DFT results

Task: estimate the r²SCAN result for the Be–Sc complex (Be$_\text{i}$–Sc$_\text{Ga}$) in hexagonal GaN (charge +2, Cs symmetry, local vibrational mode: the 2nd highest of 7).
Answer: share of the mode's kinetic energy (on the defect's Be) 0.60, share of the mode's kinetic energy (on an N 1.67 Å from the defect's Be) 0.12, share of the mode's kinetic energy (on an N 1.68 Å from the defect's Be) 0.11 and angle of the motion from the c axis (for the defect's Be) 90 degrees

Task: estimate the DD-PBE0 on HSE06 geometries result for the vacancy–Y complex (VO–YHf) in ferroelectric orthorhombic HfO$_{2}$ (charge 0, spin 1/2, on the O site with 3 Hf at a mean 2.10 Å, about C1 symmetry, nucleus: O with 4 Hf at 2.09 to 2.33 Å, 2.2 Å from the atom with the most spin) (remark: the electron may be partly the host's own; the sign means little, as η is near 1).
Answer: quadrupole coupling eQVzz/h of ¹⁷O 0.96 MHz